DFT results

Within r²SCAN+rVV10, Ce2GeAt2 [P-3m1, #164] is found to have a calculated electronic band gap of 0.16 eV. Ti3Pd3Ge2Si [P-62m, #189] was studied in r2SCAN, where its E_f equals -0.76 eV per atom.